Calculated properties

At the WC level, PbMg$_2$As$_2$O$_8$ (R$\bar{3}$) (remark: doubtful: it includes the strain energy of another functional's geometry) shows an E$_{form}$ of -1.76 eV atom⁻¹.
According to MACE-MPA-0 (machine-learned potential), TaIrCo2 (Amm2) has an E$_{form}$ of -0.36 eV atom⁻¹.
At the PET-OMat-S (machine-learned potential) level, TiCrNi$_6$ (Pmm2) shows an E$_{form}$ of -0.23 eV atom⁻¹.
According to DFT (r2SCAN), Mn$_4$Pd$_8$MgGaBi$_2$ (C2/m) has an E$_{form}$ of -0.45 eV atom⁻¹.